DFT results

[MS-B86bl] BaNbP₂O₈ (P3̄m1, trigonal) (remark: doubtful: it includes the strain energy of another functional's geometry): enthalpy of formation = -2.48 eV per atom
[PBEsol] Mg₂Ta₃O₈ (C2/m, monoclinic) (remark: doubtful: a missing or small moment may come from starting with too little spin, or none): enthalpy of formation = -2.65 eV per atom